Within HSE, Ge3Se2S (P-1) (remark: doubtful: it includes the strain energy of another functional's geometry) is found to have an energy of mixing from GeSe and GeS in the R-3m structure of 0.597 meV/atom.